[LDA] delta′-NbN (space group P63/mmc), F substituting for N, 1 in 18 (remark: doubtful: it includes the strain energy of another functional's geometry): energy of substitution = 2.3 eV
[MACE-MPA-0 (machine-learned potential)] Ba2Ta2O7 (space group C2/m): average volume per atom = 21 A^3/atom
[PBEsol] Ta3V3Nb (space group R-3): formation energy from the elements = 0.0 eV per atom
[LDA] Mg4AuCu (space group I422), manganese dopant on a copper site, 1 out of 4 (remark: doubtful): net spin magnetic moment per cell = 2.983 μB
[r²SCAN] (101)-oriented TiNb2Mo3 surface (space group P4/mmm), t_film = 12.0 Å: surface energy γ = 2.8 J m-2
[SevenNet-0 (machine-learned potential)] (10-10)-oriented 3R-copper(I) gallium oxide surface, t_film = 5.1 Å: surface energy γ = 1.0 J m-2
[PBEsol] Hf3Zn2In (space group P4/mmm): K_0 = 115 GPa
[vdW-DF3-opt1] (001)-oriented AgInBi surface (space group Immm), t_film = 11.7 Å: computed band gap = 0.0 eV
[r2SCAN+rVV10] Mg4Rh2Ag3 (space group P-3m1), neutral Ag-on-Rh antisite, 36-atom cell, from the pure elements (remark: doubtful: it includes the strain energy of another functional's geometry): defect formation energy = 0.6 eV
[HSEsol] LaCN2F, (110) slab, approximately 13 Å thick, indexed in the unit cell of the ordered structure: computed direct gap E_g,dir = 4.372 eV
[HSE06] SrScCuTe3 (space group Cmcm): average volume per atom = 28 A^3/atom
[r²SCAN] (010)-oriented ordered LaP0.8As0.2 surface (space group Immm), t_film = 12.0 Å (remark: doubtful: the gap is so narrow that the bands may be crossed or inverted): computed band gap = 0.1 eV
[r²SCAN] Sc2BiO2 (space group I4/mmm): computed band gap = 0.0 eV
[r²SCAN] ordered Cs0.5Rb0.5S (space group Imm2), neutral missing cesium atom, calculated in a cell of 32 atoms: net spin magnetic moment per cell = 0.964 μB, largest single-site spin moment (m_max) = 0.080 μB
[r²SCAN] In3AsSSe2 (space group Pmn21): average volume per atom = 29 A^3/atom
[PBEsol] hcp gold, substitutional zinc, 1 out of 36: DOS within ~0.4 eV of E_F = 0.316 states/eV per atom
[PBEsol] ordered MgZr0.5Ti0.5, (110) slab, ~8 Å thick, outermost Mg replaced by Li (remark: doubtful: the cells may be in different spin or electronic states, so their differences needn't come from the stated change): E_vac − E_F = 3.3 eV
[optB88-vdW] Sr2Zn3Ga4Si (space group P-4m2), neutral silicon self-interstitial, calculated in a cell of 30 atoms: DOS within ~0.4 eV of E_F = 0.296 states/eV per atom
[HSE06] Nb2CN (space group P-6m2): DOS within ~0.4 eV of E_F = 0.394 states/eV per atom
[PBEsol] HfMoSi (space group P-62m): single-crystal elastic constant C33 = 262.0 GPa, single-crystal elastic constant C44 = 118.0 GPa, isotropic Poisson ratio (VRH) = 0.290, longitudinal wave speed c_L in a polycrystal = 5.585 km s⁻¹, speed of sound (shear waves, polycrystal) = 3.038 km s⁻¹, θ_D from the mean sound velocity = 399.3 K
[SevenNet-l3i5+D3(BJ) (machine-learned potential)] Sr2CN2F2 (space group P-3m1): K_0 = 54 GPa
[r²SCAN] ordered Sn0.125Ge0.625Si0.25 (space group I-4): unit-cell parameter a = 5.722 Å, c-axis length = 11.41 Å
[HSE06] (100)-oriented NbPd7 surface (space group I4/mmm), t_film = 7.8 Å: DOS within ~0.2 eV of E_F = 0.406 states/eV per atom
[r²SCAN] (001)-oriented B1 common salt surface, t_film = 8.4 Å: surface energy γ = 0.2 J m-2 [measured: surface energy = 0.3 J/m² ((001) face, extrapolated to 0 K, cleavage or contact angle)]